Simulation summary

Task: estimate the r2SCAN meta-GGA result for the Mn-C pair (Mn on Ru's site and interstitial C) in Ru (space group P63/mmc) (96-site supercell) (remark: not checked against measurements; the functionals find different magnetic states).
Answer: binding energy E_b in the most energetically favorable arrangement identified (positive values indicate attraction) 0.311 eV

Task: estimate the r2SCAN meta-GGA result for the Ta_Mo-O_i pair in Mo (space group Im-3m) (separated by 1.94 Å, 3 host atoms adjacent to both, 4 Mo around O, 108-site supercell) (remark: not checked against measurements).
Answer: binding energy E_b (positive values indicate an attractive interaction) 0.024 eV